First-principles data

We ran DFT-r2SCAN on rhombohedral Ba4Ir3TaO12 (R-3m) and found that its ratio of bulk to shear moduli (K/G) is 2.63, its P-wave velocity VP is 4.96 km s⁻¹, its S-wave velocity VS is 2.49 km s⁻¹, its mean sound velocity vm is 2.79 km s⁻¹, its Debye temperature θD is 346 K and its lower limit of lattice thermal conductivity is 0.96 W m-1 K-1.
When triclinic Cu2MgSi4O12 (P-1) is calculated with DFT-r2SCAN, the elastic constant C11 is 279 GPa, the elastic constant C12 is 60.1 GPa, the elastic constant C13 is 62.0 GPa, the elastic constant C22 is 136 GPa, the elastic constant C23 is 54.7 GPa and the elastic constant C33 is 208 GPa.
When orthorhombic Ba2GdInS5 (Cmc21) is calculated with r2SCAN+rVV10, the E above hull is 6 meV/atom, the E_coh is 5.01 eV/atom and the ρ is 4.89 g/cm3.
When cubic MoSCl (F-43m) is calculated with DFT-r2SCAN, the dE_g/dP is 23.5 meV/GPa, the calculated volumetric deformation potential of the energy gap is -1.53 eV, the calculated logarithmic volume derivative of the minimum direct bandgap is -1.37 eV and the hydrostatic bulk modulus is 65.0 GPa.